Compound	System	Method	Remark	Shift of the vacuum level from the unmodified surface (against the potential deep in the slab) [eV]
AlN(0001) with every outermost Al singly capped (OH:H2O = 3:1), after adsorptive uptake of 6.0 HCl nm⁻²	1.00 nm² surface cell	RPBE//r²SCAN+rVV10	a rebuilt layer, which a real surface needn't reach; the polar slab has an unscreened field; the starting surface has a lower form	1.27
a rearranged form of amorphous Si3N4 with NH2 and NH, after replacing 3.4 NH2 per nm² by F	1.16 nm² cell	HSE06//r²SCAN+rVV10	a rebuilt layer, which a real surface needn't reach; one patch of a glass that a learned potential made; the starting surface has a lower form	1.10
initially bare (100) surface of MgO after O→S exchange of 8.5 per nm²	1.41 nm² surface cell	HSE06//r²SCAN+rVV10	a rebuilt layer, which a real surface needn't reach	1.52
Ge(100) slab with N surface coverage of 12.5 atoms per square nanometre, built from the bare p(2×2) surface with buckled dimers	1.28 nm² surface cell	HSE06//r²SCAN+rVV10	a rebuilt layer, which a real surface needn't reach; r2SCAN+rVV10 missed its lab check on level shifts	0.08
4H-SiC(000-1) with one H on each top C atom, after adsorbing 4.1 HF per nm²	0.98 nm² surface cell	RPBE//r²SCAN+rVV10	a rebuilt layer, which a real surface needn't reach; on the hexagonally stacked one of this polytype's two terraces; r2SCAN+rVV10 missed its lab check on level shifts	1.25
initially bare monoclinic WO3(001), after replacing 0.9 O per nm² by 2 Cl each	1.08 nm² cell	RPBE//r²SCAN+rVV10	-	0.30
initially clean rutile GeO2(110) with 3.7 adsorbed HBr molecules per nm²	1.07 nm² surface cell	rev-vdW-DF2//r²SCAN+rVV10	sensitive to the slab's thickness	-0.31
restructured a-SiO2 terminated by free OH after adsorption of 2.8 HF molecules per nm²	1.45 nm² surface cell	HSE06//r²SCAN+rVV10	a rebuilt layer, which a real surface needn't reach; one patch of a glass that a learned potential made	0.39